Simulation summary

Task: estimate the PBEsol ΔSCF on r2SCAN+rVV10 geometries result for a surface Al atom (bonded to 6 Ru and 3 Al, and to C and W of the adsorbate; 0.1 Å below the adsorbate-free surface's top heavy atom) beside intact adsorbed W(CO)6 on bare, unpassivated (110) RuAl (coverage 1.00 per nm²) (remark: its lab check passed, but had no case like this; its calibration, in a metal, may not carry over; at best metastable, as a reacted form is lower).
Answer: core-level Al 2p3/2 binding energy (from the Fermi level, calibrated to one measured line) 72.24 eV